At the r2SCAN with spin-orbit coupling level, pyrochlore Bi2Sn2O7 (Fd-3m) shows a Rashba contribution to the spin texture at the conduction band edge (r2SCAN) of 0.00 % and a valley splitting energy at the top of the valence band with the r2SCAN meta-GGA of 0.000 meV.

At the r2SCAN with spin-orbit coupling level, Ba$_{3}$In$_{2}$O$_{6}$ (barium indium oxide) (I4/mmm) shows a Rashba contribution to the spin texture at the conduction band edge (r2SCAN) of 0.00 % and a valley splitting energy at the top of the valence band with the r2SCAN meta-GGA of 0.000 meV.

According to r2SCAN with spin-orbit coupling, lithium niobite (P6$_{3}$/mmc) has a Rashba contribution to the spin texture at the conduction band edge (r2SCAN) of 0.00 % and a valley splitting energy at the top of the valence band with the r2SCAN meta-GGA of 0.000 meV.

According to r2SCAN with spin-orbit coupling, ordered CdTe$_{0.2}$Se$_{0.8}$ (P3m1) has a Rashba contribution to the spin texture at the conduction band edge (r2SCAN) of 0.00 % and a valley splitting energy at the top of the valence band with the r2SCAN meta-GGA of 0.000 meV.

At the r2SCAN with spin-orbit coupling level, ordered PbBr$_{0.5}$Cl$_{1.5}$ (C2/m) shows a Rashba contribution to the spin texture at the conduction band edge (r2SCAN) of 0.00 % and a valley splitting energy at the top of the valence band with the r2SCAN meta-GGA of 0.000 meV.

At the r2SCAN with spin-orbit coupling level, ordered In$_{0.75}$Al$_{0.25}$N (Pmn2$_{1}$) shows a Rashba contribution to the spin texture at the conduction band edge (r2SCAN) of 0.00 % and a valley splitting energy at the top of the valence band with the r2SCAN meta-GGA of 0.000 meV.

At the r2SCAN with spin-orbit coupling level, Bi$_{2}$(TeO$_{3}$)$_{3}$ (P2$_{1}$/c) shows a Rashba contribution to the spin texture at the conduction band edge (r2SCAN) of 0.00 % and a valley splitting energy at the top of the valence band with the r2SCAN meta-GGA of 0.000 meV.